First-principles data

Co₄RuWSi₄ in Cmmm / MACE-MPA-0 (machine-learned potential) (remark: doubtful: the cell and its end members may not have kept one structure) / energy of mixing ΔE_mix (reference states: Co₂WSi₂ and Co₂RuSi₂, both in space group I4/mmm): 25.28 meV/atom